DFT results

| Crystal | Space group | Case | Theory | Remark | Magnetization M [μB/atom] |
|---|---|---|---|---|---|
| CrAlO2Cl2 | Pmm2 | +3% uniaxial strain along [010] | GGA-PBE | - | 0.50 |
| B2 TiCu | Pm-3m, #221 | same cell size and shape as TiRu | GGA-PBEsol | - | 0.44 |
| CsCl-type CoTi | - | - | LDA | - | 0.00 |
| MnFe3 | P4/mmm, #123 | - | WC | - | 1.76 |
| Sr2Mn3CuO6 | Fmmm, #69 | - | r²SCAN | - | 0.83 |
| Ni2WSb | Fm-3m | - | WC | - | 0.00 |
| TiFeO4 | C222, #21 | +0.75% strain applied along the [110] axis | GGA-PBEsol | - | 0.01 |
| WMoCo6 | P4/mmm | - | GGA-PBE | - | 0.19 |
| Bi2FeAlO6 | R-3, #148 | - | GGA-PBE | - | 0.50 |
| Mn6RuPtC2 | P4/mmm | - | WC | doubtful | 0.79 |
| Cr3SiO8 | Pmmm, #47 | +0.8% strain applied along the [001] axis | GGA-PBEsol | - | 0.50 |
| V2STe2 | P3m1 | -3.6% biaxial strain in the (0001) plane | r²SCAN | - | 0.00 |